Computed values

| compound | symmetry | theory | remark | ΔH_mix relative to H2P2ZrO6 (P-3m1) and H2As2ZrO6 (P-3m1) [meV per atom] |
|---|---|---|---|---|
| H2AsPZrO6 | P3m1 | rVV10 | doubtful: the cell and its end members may not have kept one structure | 2.838 |